Simulation summary

Task: estimate the rSCAN result for RhLiK₂F₆ (Fm3̄m, #225).
Answer: volume 12.9 Å³ per atom

Q: What does HSE06 give for VRbS₂O₈ (C2/m, #12) (cell parameters taken from KVS₂O₈)?
A: The computed band gap is 2.81 eV.

Task: estimate the r2SCAN result for MoW₃Si₂ (Fmm2, #42) (uniaxial [100] strain of -1%).
Answer: volume 14.4 Å³ per atom

Task: estimate the GW (G0W0 from r2SCAN) result for ZnTiF6 (Fm-3m) (at 4 GPa).
Answer: computed smallest direct gap 8.669 eV